{"compound": "otherwise H-terminated Si(001)-(2×1)", "system": "reaction SnH2* → Sn* + H2(g) (elimination from an adsorbed fragment; the group's H leaves with one of its own H atoms) bridging neighbouring atoms of two dimers in one row (Si and Si), cell area 2.36 nm²", "method": "HSE06-D3(BJ)//r²SCAN+rVV10 with a CCSD(T) cluster correction", "remark": "not checked against measurements", "activation energy [eV]": 1.72, "activation barrier for the reverse reaction, starting from the adsorbed products [eV]": 1.24}
{"compound": "H-passivated Al0.25Ga0.75N(0001) (2×2) surface with N adatoms", "system": "reaction Mg(C5H5)2(g) + H* → MgC5H5* + C5H6(g) (exchange with a surface group; the molecule's C atom bonds to the surface group's H atom, and the rest of the molecule stays on the surface) at a surface N adatom, 1.04 nm² supercell", "method": "RPBE//r²SCAN+rVV10", "remark": "not checked against measurements; a higher saddle may lie on the way; one random arrangement of the alloy; the saddle covers only a later part of the step", "activation energy from the start of the reaction path [eV]": 1.17, "relative energy of the transition state (zero = separated reactants) [eV]": 2.05, "E_a,rev (from adsorbed products) [eV]": 0.85, "overall reaction barrier, maximum energy rise from any state to a subsequent state, including product desorption [eV]": 2.05}
{"compound": "hydroxylated monoclinic ZrO2(-111), with 4.5 bridging OH per nm²", "system": "reaction (O)2Zr(C5H5)(NMe2)* + H2O → (O)2Zr(C5H5)(OH)* + HNMe2 (co-reactant's ligand exchange; following O-H* + ZrCp(NMe2)3 → O-Zr(C5H5)(NMe2)2* + HNMe2 and then O-H* + O-Zr(C5H5)(NMe2)2* → (O)2Zr(C5H5)(NMe2)* + HNMe2; the grafted Zr is bonded to three O of the surface), 1.33 nm² cell", "method": "RPBE//r²SCAN+rVV10", "remark": "r2SCAN+rVV10 missed its lab check on barriers", "activation barrier relative to the adsorbed state [eV]": 0.45, "relative energy of the transition state (zero = separated reactants) [eV]": 0.00, "E_a,rev (from adsorbed products) [eV]": 1.30, "overall reaction barrier, maximum energy rise from any state to a subsequent state, including product desorption [eV]": 0.45}
{"compound": "otherwise clean Si(001)-2×1, with its top layer of Ge", "system": "reaction SiH2Cl* → SiH2* + Cl* (decomposition of an adsorbed fragment; the group's Cl moves to a surface Ge atom that is three or more bonds from its site, and its Si atom bonds to a surface Ge atom that is two bonds from its site) at the two atoms of one dimer (Ge-SiH2Cl and Ge-Cl), 2.36 nm² cell", "method": "RPBE//r²SCAN+rVV10", "remark": "r2SCAN+rVV10 missed its lab check on barriers; a state with two lone dangling bonds may have a lower, spin-polarized form", "activation energy [eV]": 1.06, "reverse reaction barrier [eV]": 0.37}
{"compound": "bare W(110) slab", "system": "reaction C2H3O2* → C2H3O* + O* at a full inhibitor layer of acetic acid (bound by AcOH → C2H3O2* + ½ H2; 7.4 per nm²), surface cell area 1.48 nm²", "method": "rev-vdW-DF2//r²SCAN+rVV10", "remark": "r2SCAN+rVV10 missed its lab check on layers' densities and losses", "activation barrier [eV]": 2.13}
{"compound": "amorphous Si3N4, surface groups: 4.3 NH2/nm² + 4.3 NH/nm²", "system": "reaction NMe3 → C3H9N* (in which the surface's N-Si bond parts; NMe3 = trimethylamine), surface cell area 1.16 nm²", "method": "r²SCAN+rVV10", "remark": "this method missed its lab check on barriers; its edge-sharing tetrahedra may be unusually reactive; one patch of a glass that a learned potential made; the slab has a lower form", "activation energy from the adsorbed state [eV]": 1.23, "ΔE_TS (vs. separated reactants) [eV]": 0.66}
{"compound": "amorphous SiO2 with 4.1 OH per nm²", "system": "reaction O-H* + MoOF4 → O-MoF4(OH)*, 1.45 nm² cell", "method": "optB88-vdW//r²SCAN+rVV10", "remark": "r2SCAN+rVV10 missed its lab check on barriers; one patch of a glass that a learned potential made; the slab has a lower form", "activation energy from the adsorbed state [eV]": 0.67, "ΔE_TS (vs. separated reactants) [eV]": -0.31}
{"compound": "aminated (001) surface of monoclinic HfO2 with bridging NH2 and OH densities of 3.8 and 3.8 nm⁻², respectively", "system": "reaction NH2* + BuSH → SBu* + NH3 (BuSH = butanethiol), surface cell area 1.06 nm²", "method": "ωB97M-V//r²SCAN+rVV10", "remark": "r2SCAN+rVV10 missed its lab check on barriers; the slab has a lower form", "activation energy from the adsorbed state [eV]": 0.69, "ΔE_TS (vs. separated reactants) [eV]": -0.22}
{"compound": "borophosphosilicate glass (Si28B6P4O75, B:P:Si = 3:2:14)", "system": "reaction P-O + H2O → P-OH + H-O of one molecule with one P-O bond, attack on P in one PO4 unit, breaking a representative 1.57 Å bond to the O that bridges 1 P and 1 Si at 127°", "method": "rev-vdW-DF2 on r²SCAN+rVV10 geometries", "remark": "barely checked against measurements; the glass is a bond-switching model; other bonds change too; probably about 0.2 eV too low, to judge by coupled cluster on molecules; the highest of 3 saddles; the H passes by way of another atom; includes the molecule's move from another atom, where it may react more easily; a higher saddle may lie on the way", "activation energy relative to the molecule's lowest-energy state next to the bond [eV]": 1.68}
{"compound": "SiOCN glass (H atomic fraction 11%, model stoichiometry Si40O40N18C10H14)", "system": "reaction Si-O + HF → Si-F + H-O of one molecule with one Si-O bond, for the bond with the lowest-energy transition state found", "method": "r²SCAN+rVV10", "remark": "barely checked against measurements; the glass is a bond-switching model; probably about 0.2 eV too low, to judge by coupled cluster on molecules", "activation energy relative to the molecule's lowest-energy state next to the bond [eV]": 0.71}
{"compound": "bare TiN(100)", "system": "reaction MoOF4 → MoOF3* + F* at a full inhibitor layer of acetylacetone (enol) (bound by Hacac → C5H7O2* + ½ H2; 3.4 per nm²), 1.78 nm² cell", "method": "rev-vdW-DF2//r²SCAN+rVV10", "remark": "not checked against measurements; its electronic state is in doubt; the adsorbed precursor is ionized, so this holds only at about one per cell", "activation energy from the adsorbed state [eV]": 1.78}
{"compound": "β-ZrF4(100) surface", "system": "ligand transfer F* + Hacac → acac* + HF, which hands acac to a top Zr atom (originally bonded to 6 F), 1.54 nm² supercell", "method": "HSE06-D3(BJ)//r²SCAN+rVV10", "remark": "r2SCAN+rVV10 missed its lab check on barriers", "activation barrier relative to the adsorbed state [eV]": 0.67, "apparent activation barrier relative to the separated reactants [eV]": -1.07, "reverse activation barrier relative to the adsorbed products [eV]": 0.24, "overall activation energy with desorption included, taken as the largest climb from any state to a later one [eV]": 0.75}
{"compound": "O-precovered Mo(110) (θ = 0.5 ML, threefold hollows, 2×1 structure)", "system": "reaction aniline → NHPh* + H* (by N-H scission, with the H going to the surface's O), surface cell area 1.12 nm²", "method": "RPBE//r²SCAN+rVV10", "remark": "r2SCAN+rVV10 missed its lab check on barriers", "activation energy from the adsorbed state [eV]": 0.99, "ΔE_TS (vs. separated reactants) [eV]": 1.06}
{"compound": "otherwise H-covered 4H-SiC(0001) with bilayer steps", "system": "reaction SiHCl(g) → SiHCl* (addition to dangling bonds; the Si atom bridges the two sites) at two neighbouring atoms of a step's edge (bare C and bare C), 2.62 nm² cell", "method": "rev-vdW-DF2//r²SCAN+rVV10", "remark": "r2SCAN+rVV10 missed its lab check on barriers; a spin crossing wasn't calculated", "activation barrier relative to the adsorbed state [eV]": 0.04, "relative energy of the transition state (zero = separated reactants) [eV]": -3.22, "reverse reaction barrier [eV]": 0.28}
{"compound": "a-Al3O3N", "system": "reaction Al-N + H2O → Al-OH + H-N of one molecule with one Al-N bond, cleavage of one 1.87 Å bond chosen for a low-lying transition state, between an attacked Al bonded to 2 O and 2 N and a leaving N bonded to 4 Al at 82°, 110° and 156° to the cleaved bond", "method": "r²SCAN on r²SCAN+rVV10 geometries", "remark": "barely checked against measurements; a learned potential made the glass; other bonds change too; probably about 0.2 eV too low, to judge by coupled cluster on molecules; the search is unsure in glasses with a metal", "activation energy relative to the molecule's lowest-energy state next to the bond [eV]": 0.47}
{"compound": "clean GaAs(001) β2(2×4)", "system": "reaction In(CH3)3(g) → In(CH3)2* + CH3* (dissociative adsorption) at the two atoms of one dimer (bare As and bare As), one of the top dimers, in-plane cell area 2.55 nm²", "method": "RPBE//r²SCAN+rVV10", "remark": "r2SCAN+rVV10 missed its lab check on barriers", "activation barrier relative to the adsorbed state [eV]": 1.22, "relative energy of the transition state (zero = separated reactants) [eV]": 1.42, "reverse reaction barrier [eV]": 1.80, "overall energy barrier (largest rise from any state to a later one) [eV]": 1.42}